First-principles data

Compound; Case; Method; Remark; ¹⁷O quadrupolar coupling constant C_Q [MHz]
amorphous In-Ga oxide (In:Ga = 1:5); O atom (bonded to 2 In and 1 Ga at 1.88 to 2.09 Å), defect-free, quenched sample 3; r²SCAN with semicore states; "such values missed their lab check; a learned potential made the glass"; 6.16